Calculated properties

[HSE06] bromellite (beryllia), interstitial fluorine atom (F_i), in the q = -1 charge state: separation between the fluorine atom and each of its 3 nearest beryllium atoms = 1.58 Å, harmonic fluorine–beryllium stretch constant for the 3 closest beryllium atoms = 6.3 eV/Å², separation between the fluorine atom and each of its 3 nearest oxygen atoms = 2.08 Å, harmonic fluorine–oxygen stretch constant for the 3 closest oxygen atoms = 13.4 eV/Å², 4th to 6th shortest F–O interatomic distance = 2.10 Å, bond-stretching force constant k between F and its 4th through 6th closest O atoms = 12.3 eV/Å²